DFT results

1. loss of H from cyclo[C(C(C)(CH₃))CCC(CH₂)CHCH]* to the surface, giving cyclo[C(C(C)(CH₃))CCC(CH)CHCH]* + H*, on Ru(0001): optB88-vdW//rev-vdW-DF2 (remark: the same calculation in rev-vdW-DF2 missed its lab check) activation barrier from the adsorbed reactant 0.92 eV